Simulation summary

r2SCAN+rVV10 gives an AgC4N3(110) slab [Ima2] a surface energy γ of 0.26 J/m2.

r2SCAN+rVV10 predicts that a NbV5C3(021) slab [C2/m] has a surface energy γ of 3.25 J/m2.

GGA-PBEsol gives a Cu8Ge(100) slab [I4/mmm] a surface energy γ of 1.69 J/m2.

r2SCAN meta-GGA gives a HfTa2GeC2(10-12) slab [P63/mmc] a surface energy γ of 2.16 J/m2.

r2SCAN+rVV10 predicts that a BiIn2S4(101) slab [Imma] has a surface energy γ of 0.27 J/m2.

r2SCAN meta-GGA gives a MnFeGe(11-20) slab [P-3m1] a surface energy γ of 1.39 J/m2.

r2SCAN meta-GGA predicts that an AuHf7O16(001) slab [P1] (remark: may be polar) has a surface energy γ of 1.22 J/m2.

r2SCAN meta-GGA gives an Al2SiSe(101) slab [I-42d] (remark: may be polar) a surface energy γ of 0.91 J/m2.

r2SCAN meta-GGA gives a CaScGaO4(11-20) slab [R3m] a surface energy γ of 0.67 J/m2.

r2SCAN meta-GGA predicts that the (130) surface of KHo2CuSe4 [Cmcm] has a surface energy γ of 0.45 J/m2.

r2SCAN+rVV10 predicts that the (112) surface of KSCN [Pbcm] has a surface energy γ of 0.24 J/m2.

r2SCAN meta-GGA gives the (201) surface of TlAgTe2 [P4/nmm] a surface energy γ of 0.28 J/m2.